First-principles data

r²SCAN gives HfB2 [P6/mmm] (AlB2-type structure, in shear on (0001) along [2-1-10], other stresses relaxed) a d(Hf–B) of the most stretched bond at shear strain γ = 0% of 2.512 Å, a d(Hf–B) of the most stretched bond at shear strain γ = 1.4% of 2.528 Å, a d(Hf–B) of the most stretched bond at shear strain γ = 3.5% of 2.553 Å, a d(Hf–B) of the most stretched bond at shear strain γ = 7% of 2.598 Å, a d(Hf–B) of the most stretched bond at shear strain γ = 10.5% of 2.648 Å and a d(Hf–B) of the most stretched bond at shear strain γ = 14% of 2.702 Å.